{"formula": "ScBiV2O8", "sg": "I-4m2", "xc": "PET-OMat-S (machine-learned potential)", "bulk modulus K [GPa]": 126}
{"formula": "Ta5VCN5", "sg": "P3m1, #156", "xc": "SevenNet-0 (machine-learned potential)", "bulk modulus K [GPa]": 311}